When a Ga atom (bonded to 4 O; 3.60 Å from the defect) at interstitial H (charge +1; as a hydroxyl; nearest metals Ga at 2.4 Å, Zn at 2.7 Å, Zn at 2.9 Å, Zn at 2.9 Å and Ga at 3.1 Å) in amorphous InGaZnO4 of low density (5.24 g/cm³) is calculated with r²SCAN (remark: not checked against measurements; a learned potential made the glass; without the cell's charged background, about 0.2 eV higher per unit of positive charge; with the core hole its sign may differ), the Ga 1s XPS binding energy shift (initial-state approximation) referenced to the mean of all Ga sites in the defect-free film is -0.22 eV and the initial-state ΔBE(Ga 1s) vs. the same atom without the defect is 0.03 eV.